compound  space group  system  method  remark  result  lab value
Mg4PdAu2  -  (0001) film, ≈15-Å-thick layer with the outermost Mg substituted by Cd, indices in the ordered crystal's lattice basis  DFT (PBEsol)  -  mean distance to the nearest neighbour 2.733 Å; height between the outermost atoms 12.86 Å; distance from a replaced site to the nearest atom of the rest of the film 2.786 Å  -
Cd3PCl3  Pm  Li substituting for Cd (site 2 of 3), 1 in 12  HSE06 hybrid DFT  doubtful: the run may have ended in a false, metastable or unconverged electronic or spin state  calculated widest gap near the Fermi level 1.655 eV; net spin moment of the cell 0.000 μB; largest spin moment on one atom 0.000 μB  undoped Cd3PCl3 (phase not stated): optical gap 2.7 eV (UV-visible absorption)